compound  symmetry  system  theory  remark  net spin moment of the cell [μB]  largest spin moment on one atom [μB]
ScSCl  Pmmn, No. 59  tin on the scandium site, substituted fraction x = 1/8  rev-vdW-DF2  doubtful  0.370  0.086